Calculated properties

amorphous multicomponent oxide with In, Ga and Zn cations in a mole ratio of 1:1:4, Zn atom (neighbours O at 1.94, 1.95, 1.98 and 1.99 Å; nearest metal Zn at 2.81 Å), quenched structure 3, no defects | LAK ΔSCF on r²SCAN geometries (remark: not checked against measurements; a learned potential made the glass) | EB(Zn 2p) − ⟨EB(Zn 2p, defect-free film)⟩ -0.07 eV
gas-phase dissociation ZnF(acac) → Zn(acac) + F, acac: acetylacetonato | r²SCAN-D4//ωB97X-D3(BJ) (remark: not checked against measurements) | ΔE_diss(0 K) 5.25 eV
NO(a) → N(a) + O(a) dissociation step on the Al/Ni-terminated NiAl(110) facet | harmonic transition-state theory on r²SCAN+rVV10//rev-vdW-DF2 (remark: the same calculation in rev-vdW-DF2 missed its lab check on barriers) | 200 °C forward rate constant, log10(k/s⁻¹) 9.9 | 300 °C forward rate constant, log10(k/s⁻¹) 10.4 | 400 °C forward rate constant, log10(k/s⁻¹) 10.8 | log10(k_rev/s⁻¹) at 300 °C, per site at unit coverages -13.0
ZB ZnO containing 58.3% magnesium (cation basis), zero stress, one Mg28Zn20O48 special quasirandom structure (SQS) | HSE06 on r²SCAN+rVV10 geometries (remark: not checked against measurements) | VBM position with the wurtzite VBM as zero, anion-aligned -0.02 eV | CBO with respect to the wurtzite phase (anion-aligned, positive if higher than in wurtzite) -0.13 eV
ZrHfO4 [Pc, no. 7], point defect Cu_Hf, total magnetic moment 3 μB for q = +2 and 4 μB for q = +1, metastable configuration at q = +2 | HSE06 (remark: the same atoms are lower as another defect; may be a broken-symmetry spin state; one charge is never the lowest (negative U); the spin is unsure; such energies were too low in their lab check) | classical (Franck-Condon) emission energy for radiative electron capture at charge +2 4.27 eV
Rh⁻ + NO channel in DEA to Rh(NO) in the gas phase | CCSD(T)//ωB97X-D3(BJ) (remark: not checked against measurements; some of this molecule's thresholds have a large triples correction; an atom's spin-orbit lowering may be too small) | thermodynamic threshold energy at 0 K 1.65 eV
a-InGaZnO4, O atom (bonded to 2 Ga and 1 Zn; 2.81 Å from the defect) at interstitial H (charge -1; as a hydroxyl; nearest metals Zn at 2.5 Å, Ga at 2.7 Å, Zn at 2.7 Å, In at 2.8 Å and Zn at 2.8 Å) | HSE06 on r²SCAN geometries (remark: such values missed their lab check; a learned potential made the glass; metals trap two of the electrons, and in HSE06 such forms are almost never as stable as charge +1; includes a lasting rearrangement of the glass) | electric quadrupole coupling constant C_Q of the O-17 nucleus 5.69 MHz
native oxide of tungsten, modeled as amorphous WO3 with 4.1 OH per nm², reaction C3H9Si* + H2 → C3H10Si + H* at a full inhibitor layer of (dimethylamino)trimethylsilane (bound by SiMe3(NMe2) + H* → SiC3H9* + C2H7N; 2.7 per nm²), 1.46 nm² slab cell, gas phase at 10 Pa | transition-state theory on optB88-vdW//r²SCAN+rVV10 (remark: r2SCAN+rVV10 missed its lab check on layers' densities and losses; a higher saddle may lie on the way; one patch of a glass that a learned potential made) | Arrhenius activation energy of the surface reaction starting from the adsorbed state at 250 °C 2.30 eV | log k (base 10, k in s⁻¹) for the surface reaction from the adsorbed state at 250 °C -11.2 | common logarithm of the rate coefficient for the reverse process (per second) at 250 °C 2.5 | log10 of the fraction of impinging molecules that react at 250 °C -23.9
reaction MoOCl3(g) + Al(CH3)3(g) → Mo(s) + AlCl3(g) + CO(g) + 1/2 H2(g) + 2 CH4(g) | ωB97M(2) with measured sublimation enthalpies (remark: the same calculation in ωB97M-V missed its lab check) | reaction enthalpy ΔH at T = 298 K -2.96 eV
HfCp2Cl2 adsorbed on bare θ-TaN(0001), ending in Ta, molecular adsorbate, areal density 1.12 nm⁻² | r²SCAN+rVV10 (remark: partly dissociated, with a bond stretched by over 18%; the surface is metastable, as it has a lower form; at best metastable, as a reacted form is lower in r2SCAN+rVV10) | deformation energy of the substrate 0.15 eV | deformation energy of the adsorbate 5.41 eV | E_int between the deformed adsorbate and surface -8.88 eV | nonlocal dispersion contribution to the adsorption energy -0.93 eV
amorphous multicomponent oxide with In, Ga and Zn cations in a mole ratio of 1:3:2, O atom (bonded to 1 Ga and 2 Zn; 3.32 Å from the defect) at interstitial H (charge -1; as a hydroxyl; nearest metals Zn at 2.4 Å, Zn at 2.5 Å, Zn at 2.8 Å, In at 2.9 Å and Ga at 2.9 Å) | r2SCAN (remark: such values missed their lab check; a learned potential made the glass; metals trap two of the electrons, and in HSE06 such forms are almost never as stable as charge +1) | electric quadrupole coupling constant C_Q of the O-17 nucleus 3.65 MHz | electric field gradient asymmetry parameter 0.72
gaseous SbOF, name: fluorooxoantimony | B2GP-PLYP-D3(BJ)//ωB97X-D3(BJ) (remark: not checked against measurements) | VIE 10.93 eV | adiabatic IP 10.49 eV | EA_vert 1.35 eV | electron affinity (adiabatic) 1.57 eV | first VDE of the corresponding monoanion 1.61 eV
zinc-blende GaP [F-43m], vacancy of Ga next to interstitial H, charge 0, C3v symmetry, local vibrational mode: the 2nd highest of 2, a bend or wag of H across its bond to P, 2-fold degenerate | r2SCAN (remark: a nearby empty level may soften the modes too much; less sure, as it changed much in a smaller cell) | ω_harm 625 cm⁻¹ | harmonic wavenumber with deuterium substituted for the hydrogen atom of the defect 466 cm⁻¹
amorphous In-Ga-Zn oxide (In:Ga:Zn = 4:2:3), In atom (with a share of the trapped electrons; neighbours O at 2.11, 2.18, 2.21 and 2.38 Å; nearest metal Ga at 2.76 Å; 3.03 Å from the defect) at interstitial H (charge -1; as a hydroxyl; nearest metals Zn at 2.7 Å, Ga at 2.7 Å, Zn at 2.7 Å, In at 2.8 Å and In at 3.0 Å) | r2SCAN (remark: not checked against measurements; a learned potential made the glass; metals trap two of the electrons, and in HSE06 such forms are almost never as stable as charge +1; includes a lasting rearrangement of the glass; without the cell's charged background, about 0.2 eV higher per unit of positive charge; with the core hole its sign may differ) | initial-state chemical shift of the In 1s binding energy from its mean in the defect-free film 0.37 eV | ΔEB(In 1s, initial state) with respect to the same site in the defect-free cell 0.58 eV
isolated Mo adatom on Cu(100) whose top layer contains Pb at a fraction of 1/4 | r²SCAN+rVV10 (remark: this method missed its lab check on metal adatoms; the adatom is metastable, as it's lower once it enters or rearranges the surface; functionals disagree on its spin; the added element's arrangement is assumed) | Ead, free-atom reference (negative for exothermic adsorption) -2.367 eV
gas-phase dissociation Zr(NMe2)(OH)⁻ → Zr(OH) + NMe2⁻ | ωB97M-V//ωB97X-D3(BJ) (remark: not checked against measurements) | energy change on dissociation at 0 K 3.67 eV